Computed values

amorphous indium gallium zinc oxide with an atomic ratio of In:Ga:Zn = 5:1:6, O atom (bonded to 2 In, 1 Ga and 1 Zn at 1.86 to 2.48 Å), pristine structure from quench run 7
functional: HSE06 on r2SCAN geometries
remark: such values missed their lab check; a learned potential made the glass
quadrupole coupling C_Q of ¹⁷O: 3.06 MHz

amorphous indium zinc oxide with an atomic In:Zn ratio of 5:1, O atom (bonded to 2 In and 2 Zn; 3.20 Å from the defect) at interstitial H (charge -1; as a hydroxyl; nearest metals Zn at 2.4 Å, Zn at 2.4 Å, Zn at 2.5 Å, In at 2.5 Å and In at 3.1 Å)
functional: DFT-r2SCAN
remark: such values missed their lab check; a learned potential made the glass; metals trap two of the electrons, and in HSE06 such forms are almost never as stable as charge +1; includes a lasting rearrangement of the glass
quadrupole coupling C_Q of ¹⁷O: -2.12 MHz
field-gradient asymmetry η: 0.49

amorphous In-Ga oxide (In:Ga = 3:1), O atom (bonded to 4 In at 2.14 to 2.33 Å), defect-free, quenched sample 8
functional: HSE06 on r2SCAN geometries
remark: such values missed their lab check; a learned potential made the glass
quadrupole coupling C_Q of ¹⁷O: 1.27 MHz

amorphous In-Ga-Zn oxide (In:Ga:Zn = 3:1:1), O atom (bonded to 4 In; 2.71 Å from the defect) at an O vacancy with one H 2.9 Å away (charge -1; as H on metal; the missing O was bonded to 2 In, 1 Ga and 1 Zn; the metals nearest to the vacant site are Ga at 1.4 Å, In at 2.0 Å, In at 2.2 Å, Zn at 2.4 Å and Ga at 3.2 Å)
functional: DFT-r2SCAN
remark: such values missed their lab check; a learned potential made the glass; the structure isn't a minimum in HSE06; it may ionize in a larger cell; metals trap two of the electrons, and in HSE06 such forms are almost never as stable as charge +1; the sign means little, as η is near 1
quadrupole coupling C_Q of ¹⁷O: -1.87 MHz
field-gradient asymmetry η: 0.91

amorphous gallium zinc oxide with an atomic Ga:Zn ratio of 5:1, O atom (bonded to 2 Ga and 1 Zn; 2.65 Å from the defect) at interstitial H (charge -1; as a hydroxyl; nearest metals Zn at 2.5 Å, Ga at 2.5 Å, Zn at 2.6 Å, Ga at 2.8 Å and Ga at 3.0 Å)
functional: LAK on r2SCAN geometries
remark: such values missed their lab check; a learned potential made the glass; metals trap two of the electrons
quadrupole coupling C_Q of ¹⁷O: 5.20 MHz

amorphous indium gallium zinc oxide with an atomic ratio of In:Ga:Zn = 2:3:1, O atom (bonded to 1 In, 2 Ga and 1 Zn; to 1 In, 1 Ga and 2 Zn without the defect; 2.77 Å from the defect) at interstitial H (charge -1; as a hydroxyl; nearest metals Zn at 2.3 Å, Zn at 2.4 Å, In at 2.6 Å, Ga at 2.6 Å and Ga at 2.7 Å)
functional: LAK on r2SCAN geometries
remark: such values missed their lab check; a learned potential made the glass; metals trap two of the electrons, and in HSE06 such forms are almost never as stable as charge +1; includes a lasting rearrangement of the glass
quadrupole coupling C_Q of ¹⁷O: 2.20 MHz

amorphous gallium zinc oxide with an atomic Ga:Zn ratio of 1:1, O atom (bonded to 1 Ga and 3 Zn; 3.33 Å from the defect) at interstitial H (charge +1; as a hydroxyl; nearest metals Zn at 2.5 Å, Ga at 2.5 Å, Ga at 2.5 Å, Ga at 2.6 Å and Zn at 2.8 Å)
functional: DFT-r2SCAN
remark: such values missed their lab check; a learned potential made the glass; includes a lasting rearrangement of the glass
quadrupole coupling C_Q of ¹⁷O: -3.29 MHz
field-gradient asymmetry η: 0.41

amorphous gallium zinc oxide with an atomic Ga:Zn ratio of 1:5, O atom (bonded to 1 Ga and 2 Zn; 3.04 Å from the defect) at interstitial H (charge -1; as H on metal; nearest metals Zn at 1.6 Å, Zn at 1.7 Å, Zn at 2.5 Å, Zn at 3.0 Å and Ga at 3.0 Å)
functional: HSE06 on r2SCAN geometries
remark: such values missed their lab check; a learned potential made the glass; usually not the lowest form at this charge; includes a lasting rearrangement of the glass
quadrupole coupling C_Q of ¹⁷O: 4.53 MHz

amorphous indium zinc oxide with an atomic In:Zn ratio of 1:2, O atom (bonded to 4 Zn at 1.97 to 1.98 Å), pristine structure from quench run 5
functional: DFT-r2SCAN
remark: such values missed their lab check; a learned potential made the glass
quadrupole coupling C_Q of ¹⁷O: 1.52 MHz
field-gradient asymmetry η: 0.14

amorphous Ga2O3, O atom (bonded to 3 Ga; 3.63 Å from the defect) at interstitial H (charge +1; as a hydroxyl; nearest metals Ga at 2.4 Å, Ga at 2.4 Å, Ga at 2.6 Å, Ga at 2.7 Å and Ga at 3.4 Å)
functional: DFT-r2SCAN
remark: such values missed their lab check; a learned potential made the glass
quadrupole coupling C_Q of ¹⁷O: 7.09 MHz
field-gradient asymmetry η: 0.16

amorphous indium gallium zinc oxide with an atomic ratio of In:Ga:Zn = 4:1:1, O atom (bonded to 3 In and 1 Zn; 3.00 Å from the defect) at an O vacancy (charge 0; the missing O was bonded to 3 In and 2 Zn; nearest metals In at 1.5 Å, In at 2.3 Å, In at 2.4 Å, Zn at 2.4 Å and Zn at 2.5 Å)
functional: DFT-r2SCAN
remark: such values missed their lab check; a learned potential made the glass
quadrupole coupling C_Q of ¹⁷O: -1.69 MHz
field-gradient asymmetry η: 0.80

amorphous indium gallium oxide with an atomic In:Ga ratio of 1:2, O atom (bonded to 1 In and 2 Ga; 3.58 Å from the defect) at an O vacancy holding two H (charge 0; as two H on metals; the missing O was bonded to 3 Ga; nearest metals Ga at 1.9 Å, Ga at 2.3 Å, Ga at 2.7 Å, Ga at 3.0 Å and Ga at 3.3 Å)
functional: HSE06 on r2SCAN geometries
remark: such values missed their lab check; a learned potential made the glass; includes a lasting rearrangement of the glass
quadrupole coupling C_Q of ¹⁷O: 5.39 MHz

amorphous In-Ga oxide (In:Ga = 1:5), O atom (bonded to 1 In and 2 Ga; 3.13 Å from the defect) at an O vacancy holding one H (charge -1; as H on metal; the missing O was bonded to 1 In and 2 Ga; nearest metals Ga at 1.3 Å, Ga at 2.0 Å, In at 2.2 Å, Ga at 3.5 Å and Ga at 3.6 Å)
functional: DFT-r2SCAN
remark: such values missed their lab check; a learned potential made the glass; metals trap two of the electrons, and in HSE06 such forms are almost never as stable as charge +1
quadrupole coupling C_Q of ¹⁷O: 6.19 MHz
field-gradient asymmetry η: 0.40

amorphous indium gallium zinc oxide with an atomic ratio of In:Ga:Zn = 1:2:1, O atom (bonded to 2 In and 1 Ga at 1.85 to 2.18 Å), pristine structure from quench run 5
functional: HSE06 on r2SCAN geometries
remark: such values missed their lab check; a learned potential made the glass
quadrupole coupling C_Q of ¹⁷O: 2.84 MHz

amorphous indium gallium zinc oxide with an atomic ratio of In:Ga:Zn = 3:2:1, O atom (bonded to 4 In at 2.08 to 2.18 Å), pristine structure from quench run 8
functional: HSE06 on r2SCAN geometries
remark: such values missed their lab check; a learned potential made the glass
quadrupole coupling C_Q of ¹⁷O: -2.05 MHz

amorphous indium zinc oxide with an atomic In:Zn ratio of 2:1, O atom (bonded to 4 In; 3.53 Å from the defect) at an O vacancy (charge +2; the missing O was bonded to 2 In and 2 Zn; nearest metals Zn at 2.0 Å, In at 2.2 Å, Zn at 2.3 Å, In at 2.4 Å and In at 3.6 Å)
functional: HSE06 on r2SCAN geometries
remark: such values missed their lab check; a learned potential made the glass; includes a lasting rearrangement of the glass
quadrupole coupling C_Q of ¹⁷O: 1.96 MHz

amorphous indium gallium zinc oxide with an atomic ratio of In:Ga:Zn = 2:1:3, O atom (bonded to 1 In and 2 Ga at 1.88 to 2.17 Å), pristine structure from quench run 6
functional: HSE06 on r2SCAN geometries
remark: such values missed their lab check; a learned potential made the glass
quadrupole coupling C_Q of ¹⁷O: 5.02 MHz

amorphous In-Ga oxide (In:Ga = 2:1), O atom (bonded to 2 In and 1 Ga; 2.77 Å from the defect) at two interstitial H from a split H2 (charge 0; as one H on metal and a hydroxyl; the metals nearest to either H are In at 1.7 Å, Ga at 2.5 Å, In at 2.7 Å, In at 2.8 Å and In at 3.0 Å)
functional: HSE06 on r2SCAN geometries
remark: such values missed their lab check; a learned potential made the glass
quadrupole coupling C_Q of ¹⁷O: 4.91 MHz

amorphous Ga-Zn oxide (Ga:Zn = 2:1), O atom (bonded to 1 Ga and 2 Zn; 2.82 Å from the defect) at an O vacancy (charge +2; the missing O was bonded to 2 Ga and 1 Zn; nearest metals Ga at 1.8 Å, Zn at 2.3 Å, Ga at 2.4 Å, Ga at 3.1 Å and Ga at 3.1 Å)
functional: DFT-r2SCAN
remark: such values missed their lab check; a learned potential made the glass
quadrupole coupling C_Q of ¹⁷O: 4.37 MHz
field-gradient asymmetry η: 0.64

amorphous indium gallium zinc oxide with an atomic ratio of In:Ga:Zn = 5:1:3, O atom (neighbours Ga at 1.84 Å (which has 4 O), Zn at 1.94 Å (4 O), In at 2.13 Å (5 O); 2.44 Å from the defect) at an O vacancy with one H 2.4 Å away (charge -1; as H on metal; the missing O was bonded to 2 In, 1 Ga and 1 Zn; the metals nearest to the vacant site are In at 1.5 Å, In at 1.8 Å, Zn at 2.6 Å, Ga at 2.9 Å and Zn at 3.7 Å)
functional: HSE06 on r2SCAN geometries
remark: such values missed their lab check; a learned potential made the glass; it may ionize in a larger cell; metals trap two of the electrons, and in HSE06 such forms are almost never as stable as charge +1
quadrupole coupling C_Q of ¹⁷O: 6.52 MHz
field-gradient asymmetry η: 0.16

amorphous In-Zn oxide (In:Zn = 1:3), O atom (bonded to 1 In and 3 Zn; 3.52 Å from the defect) at an O vacancy with one H 2.1 Å away (charge -1; as H on metal; the missing O was bonded to 2 In and 2 Zn; the metals nearest to the vacant site are Zn at 1.7 Å, In at 2.0 Å, Zn at 2.3 Å, In at 2.6 Å and Zn at 2.6 Å)
functional: DFT-r2SCAN
remark: such values missed their lab check; a learned potential made the glass; it may ionize in a larger cell; metals trap two of the electrons, and in HSE06 such forms are almost never as stable as charge +1
quadrupole coupling C_Q of ¹⁷O: -2.69 MHz
field-gradient asymmetry η: 0.71

amorphous indium zinc oxide with an atomic In:Zn ratio of 1:1, O atom (bonded to 1 In and 3 Zn; 3.04 Å from the defect) at an O vacancy holding one H (charge -1; as H on metal; the missing O was bonded to 1 In and 3 Zn; nearest metals Zn at 2.2 Å, Zn at 2.2 Å, Zn at 2.2 Å, In at 2.3 Å and Zn at 2.7 Å)
functional: LAK on r2SCAN geometries
remark: such values missed their lab check; a learned potential made the glass; it may ionize in a larger cell; metals trap two of the electrons, and in HSE06 such forms are almost never as stable as charge +1
quadrupole coupling C_Q of ¹⁷O: -1.78 MHz

amorphous indium gallium oxide with an atomic In:Ga ratio of 1:1, O atom (bonded to 3 In and 1 Ga; to 3 In without the defect; 3.03 Å from the defect) at an O vacancy holding one H (charge +1; as H on metal; the missing O was bonded to 3 In and 1 Ga; nearest metals In at 2.5 Å, In at 2.5 Å, In at 2.7 Å, Ga at 2.7 Å and In at 3.0 Å)
functional: DFT-r2SCAN
remark: such values missed their lab check; a learned potential made the glass; includes a lasting rearrangement of the glass
quadrupole coupling C_Q of ¹⁷O: 3.23 MHz
field-gradient asymmetry η: 0.42

InGaZnO$_{4}$ quenched into the amorphous state at 270 K ps⁻¹, O atom (bonded to 2 In and 1 Zn; 2.84 Å from the defect) at an O vacancy with one H 2.1 Å away (charge -1; as H on metal; the missing O was bonded to 1 Ga and 3 Zn; the metals nearest to the vacant site are Ga at 1.7 Å, Zn at 1.8 Å, Zn at 2.0 Å, Zn at 2.6 Å and Zn at 2.7 Å)
functional: HSE06 on r2SCAN geometries
remark: such values missed their lab check; a learned potential made the glass; it may ionize in a larger cell; metals trap two of the electrons, and in HSE06 such forms are almost never as stable as charge +1; includes a lasting rearrangement of the glass
quadrupole coupling C_Q of ¹⁷O: 3.82 MHz